{"compound": "monoclinic AgVOF₄", "space_group": "P2₁/c", "method": "DFT (r2SCAN)", "number of 2p electrons per fluorine atom in filled states": 5.5, "occupied F 2p band center relative to the valence band maximum [eV]": -3.99}
{"compound": "orthorhombic LaY₂Ir₂PtZn₃", "space_group": "Amm2", "method": "DFT (r2SCAN)", "number of 5d electrons per lanthanum atom in filled states": 2.5, "mean energy of the filled lanthanum 5d states measured from the Fermi level [eV]": -2.84, "number of 4f electrons per lanthanum atom in filled states": 0.2, "mean energy of the filled lanthanum 4f states measured from the Fermi level [eV]": -1.98, "number of 4d electrons per yttrium atom in filled states": 2.2, "mean energy of the filled yttrium 4d states measured from the Fermi level [eV]": -2.76}
{"compound": "C11H14N2O7S", "space_group": "P21", "method": "r²SCAN+rVV10", "number of 2p electrons per nitrogen atom in filled states": 3.6, "occupied N 2p band center relative to the valence band maximum [eV]": -5.87, "number of 3p electrons per sulfur atom in filled states": 1.7, "occupied S 3p band center relative to the valence band maximum [eV]": -6.80}
{"compound": "La5Ag2", "space_group": "C2/c", "method": "DFT (r2SCAN)", "number of 5d electrons per lanthanum atom in filled states": 2.3, "mean energy of the filled lanthanum 5d states measured from the Fermi level [eV]": -1.09, "number of 4f electrons per lanthanum atom in filled states": 0.1, "mean energy of the filled lanthanum 4f states measured from the Fermi level [eV]": -1.02, "number of 4d electrons per silver atom in filled states": 9.6, "mean energy of the filled silver 4d states measured from the Fermi level [eV]": -5.28}
{"compound": "CrNi9Si2", "space_group": "P4/mmm", "method": "DFT (r2SCAN)", "number of 3d electrons per chromium atom in filled states": 5.1, "mean energy of the filled chromium 3d states measured from the Fermi level [eV]": -2.56, "number of 3d electrons per nickel atom in filled states": 8.9, "mean energy of the filled nickel 3d states measured from the Fermi level [eV]": -2.19, "number of 3p electrons per silicon atom in filled states": 3.0, "mean energy of the filled silicon 3p states measured from the Fermi level [eV]": -5.13}
{"compound": "PtSnSb", "space_group": "P2/m", "method": "DFT (r2SCAN)", "number of 5d electrons per platinum atom in filled states": 9.0, "mean energy of the filled platinum 5d states measured from the Fermi level [eV]": -3.80, "number of 5s electrons per tin atom in filled states": 1.6, "mean energy of the filled tin 5s states measured from the Fermi level [eV]": -7.02, "number of 5p electrons per tin atom in filled states": 2.5, "mean energy of the filled tin 5p states measured from the Fermi level [eV]": -2.91}
{"compound": "CaGa2As2", "space_group": "R-3m", "method": "DFT (r2SCAN)", "number of 4s electrons per gallium atom in filled states": 1.1, "occupied Ga 4s band center relative to the valence band maximum [eV]": -7.63, "number of 4p electrons per gallium atom in filled states": 1.9, "number of 4s electrons per arsenic atom in filled states": 1.5, "occupied As 4s band center relative to the valence band maximum [eV]": -11.85, "number of 4p electrons per arsenic atom in filled states": 4.1}
{"compound": "Li4Y3VO8", "space_group": "C2", "method": "r²SCAN+U", "number of 4d electrons per yttrium atom in filled states": 1.3, "occupied Y 4d band center relative to the valence band maximum [eV]": -4.15, "number of 3d electrons per vanadium atom in filled states": 3.1, "occupied V 3d band center relative to the valence band maximum [eV]": -2.13, "number of 2p electrons per oxygen atom in filled states": 5.1, "occupied O 2p band center relative to the valence band maximum [eV]": -3.53}
{"compound": "rhombohedral silver bismuth disulfide", "space_group": "R3̄m", "method": "DFT (r2SCAN)", "number of 4d electrons per silver atom in filled states": 9.9, "occupied Ag 4d band center relative to the valence band maximum [eV]": -3.37, "number of 6s electrons per bismuth atom in filled states": 2.0, "occupied Bi 6s band center relative to the valence band maximum [eV]": -10.53, "number of 6p electrons per bismuth atom in filled states": 2.2, "number of 3p electrons per sulfur atom in filled states": 4.8}
{"compound": "tetragonal BaAcFeO₄", "space_group": "I4mm", "method": "r²SCAN+U", "number of 5p electrons per barium atom in filled states": 5.8, "occupied Ba 5p band center relative to the valence band maximum [eV]": -10.69, "number of 3d electrons per iron atom in filled states": 5.7, "occupied Fe 3d band center relative to the valence band maximum [eV]": -5.38, "number of 6d electrons per actinium atom in filled states": 1.1, "occupied Ac 6d band center relative to the valence band maximum [eV]": -2.43}
{"compound": "orthorhombic La₃GaGe", "space_group": "Pmmn", "method": "DFT (r2SCAN)", "number of 4p electrons per gallium atom in filled states": 2.1, "mean energy of the filled gallium 4p states measured from the Fermi level [eV]": -1.36, "number of 4s electrons per germanium atom in filled states": 1.3, "mean energy of the filled germanium 4s states measured from the Fermi level [eV]": -8.10, "number of 4p electrons per germanium atom in filled states": 2.9, "mean energy of the filled germanium 4p states measured from the Fermi level [eV]": -1.89}
{"compound": "tetragonal Ba₈Rh₃RuO₁₆", "space_group": "I4/mmm", "method": "DFT (r2SCAN)", "number of 2p electrons per oxygen atom in filled states": 5.1, "mean energy of the filled oxygen 2p states measured from the Fermi level [eV]": -2.96}
{"compound": "Cs2BaCu2Cl6", "space_group": "C2/m", "method": "r²SCAN+rVV10", "number of 5p electrons per cesium atom in filled states": 6.0, "occupied Cs 5p band center relative to the valence band maximum [eV]": -8.28, "number of 5p electrons per barium atom in filled states": 6.0, "occupied Ba 5p band center relative to the valence band maximum [eV]": -12.67, "number of 3d electrons per copper atom in filled states": 9.8, "occupied Cu 3d band center relative to the valence band maximum [eV]": -0.76}
{"compound": "triclinic C₉H₁₃CuN₄S₄", "space_group": "P1̄", "method": "r²SCAN+rVV10", "number of 1s electrons per hydrogen atom in filled states": 0.6, "occupied H 1s band center relative to the valence band maximum [eV]": -5.62, "number of 3p electrons per sulfur atom in filled states": 4.0, "occupied S 3p band center relative to the valence band maximum [eV]": -3.20}
{"compound": "monoclinic Ba₂Ir₂ZnSn₃", "space_group": "Cm", "method": "DFT (r2SCAN)", "number of 5s electrons per tin atom in filled states": 1.5, "mean energy of the filled tin 5s states measured from the Fermi level [eV]": -7.55, "number of 5p electrons per tin atom in filled states": 3.1, "mean energy of the filled tin 5p states measured from the Fermi level [eV]": -2.96}
{"compound": "SrNiZn3", "space_group": "Cmcm", "method": "DFT (r2SCAN)", "number of 3d electrons per nickel atom in filled states": 9.1, "mean energy of the filled nickel 3d states measured from the Fermi level [eV]": -1.73, "number of 3d electrons per zinc atom in filled states": 10, "mean energy of the filled zinc 3d states measured from the Fermi level [eV]": -7.44}
{"compound": "hexagonal MnV₃S₆", "space_group": "P6₃22", "method": "DFT (r2SCAN)", "number of 3d electrons per manganese atom in filled states": 5.3, "mean energy of the filled manganese 3d states measured from the Fermi level [eV]": -3.35, "number of 3d electrons per vanadium atom in filled states": 3.9, "mean energy of the filled vanadium 3d states measured from the Fermi level [eV]": -2.43, "number of 3p electrons per sulfur atom in filled states": 4.6, "mean energy of the filled sulfur 3p states measured from the Fermi level [eV]": -3.87}
{"compound": "monoclinic La₃Ga₄Si₄", "space_group": "C2/m", "method": "DFT (r2SCAN)", "number of 4p electrons per gallium atom in filled states": 2.2, "mean energy of the filled gallium 4p states measured from the Fermi level [eV]": -3.95, "number of 3p electrons per silicon atom in filled states": 2.7, "mean energy of the filled silicon 3p states measured from the Fermi level [eV]": -3.61}
{"compound": "Y2Co2AlSn3", "space_group": "Cm", "method": "DFT (r2SCAN)", "number of 4d electrons per yttrium atom in filled states": 2.2, "mean energy of the filled yttrium 4d states measured from the Fermi level [eV]": -2.52, "number of 3d electrons per cobalt atom in filled states": 8.1, "mean energy of the filled cobalt 3d states measured from the Fermi level [eV]": -1.48, "number of 3p electrons per aluminum atom in filled states": 2.2, "mean energy of the filled aluminum 3p states measured from the Fermi level [eV]": -3.21}
{"compound": "LaY2Ag6", "space_group": "P6/mmm", "method": "DFT (r2SCAN)", "number of 4d electrons per silver atom in filled states": 9.8, "mean energy of the filled silver 4d states measured from the Fermi level [eV]": -5.06}
{"compound": "Hf3CrAl3Ge2", "space_group": "P-62m", "method": "DFT (r2SCAN)", "number of 4s electrons per germanium atom in filled states": 1.2, "mean energy of the filled germanium 4s states measured from the Fermi level [eV]": -10.12, "number of 4p electrons per germanium atom in filled states": 3.1, "mean energy of the filled germanium 4p states measured from the Fermi level [eV]": -4.22}
{"compound": "Sc4Pd3Zn2", "space_group": "C2/m", "method": "DFT (r2SCAN)", "number of 3d electrons per scandium atom in filled states": 1.9, "mean energy of the filled scandium 3d states measured from the Fermi level [eV]": -1.94, "number of 4d electrons per palladium atom in filled states": 9.3, "mean energy of the filled palladium 4d states measured from the Fermi level [eV]": -3.55, "number of 3d electrons per zinc atom in filled states": 9.9, "mean energy of the filled zinc 3d states measured from the Fermi level [eV]": -7.33}
{"compound": "monoclinic C₁₈H₉Cl₂F₃N₄O", "space_group": "P2₁", "method": "r²SCAN+rVV10", "number of 2p electrons per carbon atom in filled states": 2.6, "occupied C 2p band center relative to the valence band maximum [eV]": -5.23, "number of 1s electrons per hydrogen atom in filled states": 0.7, "occupied H 1s band center relative to the valence band maximum [eV]": -6.14, "number of 2p electrons per oxygen atom in filled states": 4.6, "occupied O 2p band center relative to the valence band maximum [eV]": -4.81}
{"compound": "La2PtSe", "space_group": "P63/mmc", "method": "r²SCAN+rVV10", "number of 4p electrons per selenium atom in filled states": 4.6, "mean energy of the filled selenium 4p states measured from the Fermi level [eV]": -3.53}